Computed values

Compound & Symmetry & System & observed & Theory & Theoretical band gap [eV] \\
\hline
InGa3Sb4 & P3m1 & - & Ga0.75In0.25Sb (alloy, F-43m): band gap = 0.5 eV (polycrystal, 300 K, electrical and optical) & DFT (r2SCAN) & 0.00 \\
monoclinic Ba2N2Te & C2/m & - & - & MS-PBEl & 0.00 \\
tetragonal ordered Mg0.75Cd0.25Se & P-4m2 & - & - & DFT (PBEsol) & 1.87 \\
MgHfGeO5 & Cmc21 & - & - & DFT (r2SCAN) & 4.37 \\
monoclinic HgZnCd2SSe3 & Cm & - & - & mBJ & 1.54 \\
trigonal lanthanum silver cadmium antimonide (LaAgCdSb2) & P3m1 & P = 1 GPa & - & DFT (PBEsol) & 0.18 \\
monoclinic silver germanide (Ag5Ge) & C2/m & - & - & DFT (PBEsol) & 0.00 \\
orthorhombic Cr2Ir intermetallic & Cmcm & strained +3.38% in shear between [100] and [010] & - & PBEsol+SOC & 0.00 \\
L12 TiPd3 & Pm-3m & under biaxial strain of +2% in the (001) plane & - & r2SCAN-L & 0.00 \\
monoclinic Ag2CdGeTe2Se2 & C2 & under biaxial strain of -0.75% in the (100) plane & - & evGW0@r2SCAN & 0.60 \\
monoclinic indium mercury bismuth phosphide (InHgBi2P2) & Pm & in the unit cell of InHgBi2As2 & - & hybrid DFT (HSE06) & 0.00 \\
ZnLaScCd & F-43m & - & - & HSE03 & 0.00 \\